Simulation summary

With r²SCAN+rVV10, we obtain for triclinic C7H16AgB11N4 (P-1) an average net Bader charge per Ag atom of 0.75 e, an average net Bader charge per B atom of 0.71 e, an average net Bader charge per C atom of 0.36 e, an average net Bader charge per N atom of -1.28 e and an average net Bader charge per H atom of -0.37 e. With r2SCAN meta-GGA, we obtain for Ac2CuO4 (I4/mmm) an electron density-of-states effective mass of 3.4 m_0, an electron effective density of states (Nc) at 300 K of 1.6e+20 cm⁻³, a gap to the next-higher conduction band in the same spin channel of 3.75 eV, a valence-band hole effective mass of 1.5 m_0, a hole density-of-states effective mass of 3.8 m_0 and a NV (300 K) of 1.8e+20 cm⁻³. Calculations on tetragonal TiNi8 (I4/mmm) with r2SCAN meta-GGA yield an elastic constant C11 of 372 GPa, an elastic constant C12 of 94.3 GPa, an elastic constant C13 of 174 GPa, an elastic constant C33 of 298 GPa, an elastic constant C44 of 141 GPa and an elastic constant C66 of 62.2 GPa. With r²SCAN+rVV10, we obtain for orthorhombic K2Cu2ZrTe4 (C222) an effective mass of electrons along the crystallographic a axis of 0.42 m_0, an electron effective mass me* along the c direction of 0.52 m_0 and a b-axis electron effective mass of 2.3 m_0. With r2SCAN meta-GGA, we obtain for orthorhombic Ba2Cu3O6 (Fmmm) a formation energy of -1.5 eV atom⁻¹. Calculations on monoclinic Pb2P3O10 (Cm) with r2SCAN meta-GGA yield a theoretical energy gap including spin-orbit interaction of 0.00 eV. With r²SCAN+rVV10, we obtain for the 121Sb Mössbauer spectrum of Y3HfSb4 (P2/c) an average Mössbauer isomer shift (IS) referenced to InSb of 1.59 mm/s. Calculations on monoclinic Ta3Nb2W (P21/m) with r2SCAN meta-GGA yield an interband contribution to ε2 at 3 eV of 19 and an interband contribution to ε2 at 5 eV of 20.